r²SCAN+SOC predicts that cubic PdAuZrMg (space group F-43m, no. 216) has a N(E) within ~0.2 eV of EF of 0.626 states/eV per atom and an avg. Fermi velocity vF of 4.973 10⁵ m/s. SCAN+rVV10 gives cubic Cu6Mg2C (space group Fm-3m, no. 225) (remark: doubtful) a N(E) within ~0.2 eV of EF of 0.312 states/eV per atom.